First-principles data

crystal	symmetry	system	functional	remark	result
Ge(100)-2×1 saturated with one OH and one H per dimer (OH groups aligned on one side of the row)	-	band of the Ge-O stretch of OH bonded to Ge (4 modes per cell), supercell cross-section 1.3 nm²	PBEsol	not checked against measurements	IR intensity per cell with the field normal to the surface 94 km/mol
oxygen vacancy near the HfO2/Si(001) interface	-	interface 2 between the lower (001) face of Si and amorphous HfO2, 6.6 Å into the HfO2, 3 Hf nearest neighbours	HSE06	one site in one model; a lower structure may be missing; this method missed its lab check	effective correlation energy U (negative for negative-U behavior), charge state +1 -0.29 eV
short-circuited W(110)/Hf0.5Zr0.5O2(001)/W(110) capacitor with a polar Pca2_1 film	-	8 cation planes thick, ordered alloy, bcc W strained to fit the film, abrupt single-domain model, polarization counted from cubic fluorite, with 1/2 O added for each outermost cation at its top interface, polarized toward the top interface, planes counted from the interface that the polarization points away from	r²SCAN+rVV10	not checked against measurements	electronic density of states D(EF) in cation layer 1 0.098 per eV per cation; electronic density of states D(EF) in cation layer 2 0.0064 per eV per cation; electronic density of states D(EF) in cation layer 3 0.00032 per eV per cation; electronic density of states D(EF) in cation layer 4 2.7e-05 per eV per cation; electronic density of states D(EF) in cation layer 5 2.9e-05 per eV per cation; electronic density of states D(EF) in cation layer 6 0.00035 per eV per cation
gas-phase reaction Mg(OtBu)2 + H2O → Mg(OH)(OtBu) + tBuOH	-	-	CCSD(T)//PBE0-D3(BJ)	not checked against measurements	ΔrH(298 K) 5.5 kJ/mol
amorphous ZrF4 model	-	reaction Zr* + 4 F* + 3 SiCl4(g) → Zr vacancy + ZrFCl3(g) + 3 SiFCl3(g) at a top Zr atom (originally bonded to 6 F), 1.39 nm^2 surface supercell	ωB97M-V//r²SCAN+rVV10	r2SCAN+rVV10 missed its lab check on which materials etch; one site of one small amorphous model	net reaction energy per atom removed 2.07 eV
gas-phase dissociation Rh(cod) → Rh + cod	-	cod: 1,5-cyclooctadiene	PBE0-D3(BJ)//ωB97X-D3(BJ)	not checked against measurements; a ground state's spin is unsure; an atom's spin-orbit lowering may be too small	BDE(0 K) 2.82 eV
two-step Ir-on-Ir(111) thermal ALD (pulse order [CpIr(CO)2] → N2O)	-	doses: 10 Pa for 2 s then 100 Pa for 10 s, with 5 s purges	a mean-field microkinetic model on r²SCAN+rVV10//rev-vdW-DF2 (worse than guessing on published processes)	this model missed its lab check; the precursor already loosens a ligand as it lands; the model has no sink for the precursor's carbon, so any that stays limits growth; no growth of Ir, with solid C favoured; that may be false, as this functional puts deposition too far uphill	net growth per cycle of iridium at a deposition temperature of 100 °C 0.00 atoms/nm²; net growth per cycle of iridium at a deposition temperature of 200 °C 0.00 atoms/nm²
CaNi4Sn2	I4/mcm	at the r2SCAN equilibrium geometry	LAK + Boltzmann transport with a constant mean free path	the same calculation in r2SCAN missed its lab check; so anisotropic that a polycrystal's value can lie far from the mean	ordinary RH at 295 K (H ∥ a, low-field limit, negative if electron-like) -2.09 ×10⁻¹⁰ m³/C; ordinary part of the weak-field Hall coefficient at 295 K for H//c (RH < 0 if electron-like) -4.55 ×10⁻¹⁰ m³/C; low-field ordinary Hall constant at 295 K, averaged over field directions (positive if hole-like) -2.91 ×10⁻¹⁰ m³/C
a free-standing (10-10) film of 6 cation layers cut from wurtzite (P63mc) AlN	-	2×1 cell, with 1 H2O taken up on each face per 31 Å² cell	r²SCAN+rVV10	the same calculation in HSE06 missed its lab check; sensitive to the arrangement of H; the k-mesh can miss a band edge	E_vac − E_VBM(bulk) averaged over both surfaces 4.75 eV
the aqueous cleavage of the Si-B bond of Si(OH)3-BH3⁻ (a cluster model of boron-doped silicon) by OH⁻	-	3 further explicit waters, etchant at 1 mol/L, dissociative path	ωB97M-V/C-PCM//B3LYP-D4	this method missed its lab check; the change with temperature is unreliable; continuum solvation is poor at so high a charge	per-bond log10 TST rate (rate in s⁻¹) for 1 M etchant at T = 80 °C -9.3
gas-phase ion-pair formation e⁻ + SiMe2I2 → SiMe2I⁺ + I⁻ + e⁻	-	-	CCSD(T)//ωB97X-D3(BJ)	not checked against measurements	0 K thermochemical limit for the reaction 6.94 eV
p(2×1)-O/Mo(110) (0.5 ML, threefold hollow)	-	C atom (bonded to H, C and N; one of 2 alike) of intact adsorbed imidazole, 0.89 nm⁻² coverage	r²SCAN ΔSCF on r²SCAN+rVV10 geometries	its lab check passed, but had no case like this; at best metastable, as a reacted form is lower	C 1s core-electron binding energy (CEBE) from EF on a scale anchored to one measured line 285.61 eV
amorphous InGaZnO_x (In/Ga/Zn molar ratio 3/1/2)	-	O atom (bonded to 2 In, 1 Ga and 1 Zn; 2.92 Å from the defect) at an O vacancy holding two H (charge +2; as one H on metal and a hydroxyl; the missing O was bonded to 2 In, 1 Ga and 1 Zn; nearest metals In at 2.0 Å, In at 2.2 Å, Ga at 2.2 Å, Zn at 2.9 Å and Ga at 3.4 Å)	r2SCAN	not checked against measurements; a learned potential made the glass; without the cell's charged background, about 0.2 eV higher per unit of positive charge; with the core hole its sign may differ	initial-state O 1s binding energy relative to the average for oxygen in the defect-free film 0.32 eV; initial-state O 1s core-level binding energy shift relative to the same atom in the defect-free structure 0.17 eV
gallium zinc oxide (amorphous, 5 Ga per 1 Zn)	-	O atom (bonded to 3 Ga; 3.87 Å from the defect) (the higher in shift of 2 such) at an O vacancy holding two H (charge +2; as one H on metal and a hydroxyl; the missing O was bonded to 3 Ga; nearest metals Ga at 1.8 Å, Ga at 1.9 Å, Ga at 2.2 Å, Ga at 3.4 Å and Ga at 3.7 Å)	r2SCAN	not checked against measurements; a learned potential made the glass; without the cell's charged background, about 0.2 eV higher per unit of positive charge; with the core hole its sign may differ	initial-state O 1s binding energy relative to the average for oxygen in the defect-free film 0.01 eV; initial-state O 1s core-level binding energy shift relative to the same atom in the defect-free structure 0.28 eV
gaseous Si(NH2)3	-	-	ωB97M-V//ωB97X-D3(BJ)	-	ground-state spin multiplicity 2
gaseous Co(SiCl3)(CO)2⁻	-	doublet, anion of: dicarbonyl(trichlorosilyl)cobalt	ωB97X-D3(BJ)	-	Co-Si internuclear distance 2.273 angstrom; Co(center)–C(ligand) distance 1.787 angstrom; carbon–cobalt–carbon angle 135 degrees; ∠C–Co–Si 112 degrees
amorphous-phase GeS2	-	one H2 molecule, saddle-point configuration at one amorphous cell's Ge9S8 ring bottleneck, nearest atom 2.37 Å from the center in the gas-free matrix, minimum penetrant–matrix distance H–S 2.49 Å	r²SCAN+rVV10	a learned potential made the glass; the top is approximate, as no saddle converged	maximum guest harmonic frequency in the frozen-host approximation 4330 cm-1; guest harm. vib. freq. (2nd highest, glass fixed) 570 cm-1; harmonic vibrational frequency of the guest's 3rd highest mode with the glass atoms frozen 280 cm-1; rigid-host harmonic frequency ω of guest mode 4 (in descending order of frequency) 270 cm-1; rigid-host harmonic frequency ω of guest mode 5 (in descending order of frequency) 220 cm-1
the gas-phase reaction MoOF4 + B(OH)(OSiH3)2 → Mo(OB(OSiH3)2)(OH)F4	-	second reactant: a molecular model of boron's hydroxyl; surface modeled: silica	ωB97M-V//ωB97X-D3(BJ) (ωB97X-V for some structures)	not checked against measurements	activation enthalpy at 298 K relative to the separated reactants on the singlet surface 113.2 kJ/mol
β-silicon carbide	-	strontium replacing silicon (Sr_Si), charge state +2, 2 unpaired electrons, free-carrier scattering neglected, defect concentration 1 × 10²⁰ cm⁻³	r²SCAN + T-matrix and Boltzmann transport	this method missed its lab check on dopants that give free carriers; the defect's scattering is probably a little low; leaves out scattering by the defect's spin or reorientation	average defect scattering rate of 2 THz phonons from the force-constant difference alone 1.3 ns⁻¹; average defect scattering rate of 3 THz phonons from the force-constant difference alone 9.3 ns⁻¹; average defect scattering rate of 4 THz phonons from the force-constant difference alone 70 ns⁻¹; average defect scattering rate of 6 THz phonons from the force-constant difference alone 230 ns⁻¹; average defect scattering rate of 8 THz phonons from the force-constant difference alone 140 ns⁻¹; average defect scattering rate of 12 THz phonons from the force-constant difference alone 93 ns⁻¹
clean W(110) surface	-	reaction Mo(CO)6 → Mo(CO)5* + CO* at a full inhibitor layer of 1,2,4-triazole (bound by triazole → C2H3N3*; 2.7 per nm²), less one molecule per cell,, 1.48 nm² supercell, gas pressure 10 Pa	transition-state theory on r²SCAN+rVV10	not checked against measurements; an unconfirmed saddle; with estimated vibrations	Arrhenius Ea of the reaction from the adsorbed state at 250 °C 0.70 eV; log10 of the frequency factor for reaction of the adsorbed molecule in s⁻¹ at 250 °C 13.1; log10(k/s⁻¹) from the adsorbed state at 250 °C 6.3; lg(k_rev/s⁻¹), T = 250 °C 11.8; log10 of the forward turnover frequency in s⁻¹ at 250 °C, neglecting the reverse reaction 4.1
Al0.75Sc0.25N (wurtzite), Zn content 4.17% and Si content 4.17% of cation sites	-	stress-free, Al32Sc12Si2Zn2N48 SQS supercell, one configuration, monodomain	LDA	not checked against measurements	elastic tensor component C11 324 GPa; elastic tensor component C12 154 GPa; elastic tensor component C13 136 GPa; elastic tensor component C33 233 GPa; elastic tensor component C44 99 GPa
gas-phase reaction Sr(dmae)2 → Sr(dmae) + dmae	-	dmae: 2-dimethylaminoethoxo	PBE0-D3(BJ)	not checked against measurements	bond strength as the dissociation enthalpy at T = 298 K 399.7 kJ/mol; reaction entropy ΔSr (298 K, 1 bar) 202 J/(mol K)
O on N's site in a stack of monoclinic HfO2(010) between TiN(001) electrodes with 3.7 more O per nm²	-	within the electrode, d = 4.2 Å from interface 1, site with 6 Ti bonds, 9.4×10¹³ cm^-2	PBEsol	one site in one model; not checked against measurements	defect formation energy, EF set by the metal electrode, μ from the total energies of the O2 and N2 molecules -1.56 eV
one Ru adatom on 0.25 ML I/Cu(100)	-	-	PBEsol	the same calculation in r2SCAN+rVV10 missed its lab check on metal adatoms; the added element's arrangement is assumed	E_ads (vs. isolated atom, negative = bound) -4.913 eV
cleavage of bromine from surface-bound SiBr2Cl, with SiBrCl and Br both staying adsorbed, on Mo3Si(110) terminated by silicon	-	-	rev-vdW-DF2	not checked against measurements	energy change of the surface reaction, each species adsorbed on its own 0.03 eV
reaction Ti(CH3CH(CH3)O)2* → Ti(CH3CH(CH3)O)* + CH3CH(CH3)O* on N/Ti-terminated TiN(100)	-	-	RPBE//rev-vdW-DF2	-	energy barrier for the surface reaction from the adsorbed initial state 1.94 eV
metathesis reaction ZrF4 + AlH(CH3)2 → ZrHF3 + Al(CH3)2F in the gas phase	-	-	ωB97X-D3(BJ)	-	r_Zr–H (new bond in product 1) 1.85 angstrom; first-product Mayer bond order for the newly created Zr–H bond 0.97; Hirshfeld partial charge on the Zr atom of the first product 0.95 e; r_Al–F (new bond in product 2) 1.67 angstrom; Al-F Mayer BO (bond formed, product 2) 1.06; Hirshfeld atomic charge of Al in the second reaction product 0.65 e
Ir on Pt's site beside a vacancy of S in free-standing monolayer 1T-PtS2	-	-	rev-vdW-DF2	not checked against measurements	Eb (positive means attraction) for neutral defects 0.18 eV
an extra La atom in amorphous Ru50Ta50	-	relaxed from the largest voids, mean over sites	r2SCAN	not checked against measurements; a learned potential made the glass	insertion energy relative to bulk La 1.83 eV
complex of TaF5 with atomic hydrogen that precedes the gas-phase abstraction yielding TaF4 and HF	-	in the doublet electronic state	PBE0-D3(BJ)//ωB97X-D3(BJ)	not checked against measurements; strong spin-orbit coupling is left out	relative enthalpy at 298 K (vs. separated reactants) 0.2 kJ/mol
a regular O atom near the interface of amorphous Al2O3 on bixbyite In2O3(001)	-	1.9 Å into the amorphous Al2O3 from interface 1, total charge +1, reaction: O-H → H on another O, sought towards the channel's middle	HSE06	one path at one site in one model; the reactants have a lower arrangement; not checked against measurements	activation energy of the forward reaction 0.20 eV
electron-impact ion-pair formation from gas-phase RuOCl giving RuCl⁺ and O⁻	-	-	PBE0-D3(BJ)//ωB97X-D3(BJ)	not checked against measurements; a ground state's spin is unsure	0 K thermochemical limit for the reaction 11.37 eV